First-principles data

Formula & Space group & Functional & Result \\
\hline
PbBiF5 & P1 & hybrid DFT (HSE06) & calculated Eg 5.74 eV \\
magnesium iodate & P2_1 & DFT (r2SCAN) & occupation n_5p per I atom 2.2; I 5p-band center vs. VBM (occupied states) -4.89 eV; occupation n_2p per O atom 5.0; O 2p-band center vs. VBM (occupied states) -2.16 eV \\